disilicon dinitride oxide (space group No. 36), copper-on-silicon substitution, charge -2, spin 1/2, about C1 symmetry, nucleus: N with 2 Si at 1.64 Å and 1 Cu at 2.02 Å, 2.02 Å from the atom with the most spin
functional: HSE
nitrogen-14 hyperfine interaction tensor eigenvalue closest to zero: 4.22 MHz
nitrogen-14 hyperfine interaction tensor eigenvalue with the middle absolute value: 4.42 MHz
A(¹⁴N) principal value (largest in magnitude): 8.95 MHz
core spin-polarisation contribution to the ¹⁴N Fermi contact term: -1.04 MHz

beta-silicon nitride (space group No. 176), iron-on-silicon substitution, charge 0, spin 2, about Cs symmetry, nucleus: N with 2 Si at 1.73 Å and 1 Fe at 1.83 Å, 1.83 Å from the atom with the most spin
functional: HSE
remark: the ground state is unsure
nitrogen-14 hyperfine interaction tensor eigenvalue closest to zero: 1.04 MHz
nitrogen-14 hyperfine interaction tensor eigenvalue with the middle absolute value: 2.63 MHz
A(¹⁴N) principal value (largest in magnitude): 7.64 MHz
core spin-polarisation contribution to the ¹⁴N Fermi contact term: -1.19 MHz

gallium(III) nitride, germanium-on-gallium substitution paired with a vacancy on the gallium sublattice, charge 0, spin 1, about C1 symmetry, nucleus: N with 3 Ga at 1.92 to 1.93 Å, with the most spin
functional: HSE
nitrogen-14 hyperfine interaction tensor eigenvalue closest to zero: -0.87 MHz
nitrogen-14 hyperfine interaction tensor eigenvalue with the middle absolute value: -1.03 MHz
A(¹⁴N) principal value (largest in magnitude): 56.8 MHz
core spin-polarisation contribution to the ¹⁴N Fermi contact term: -19.6 MHz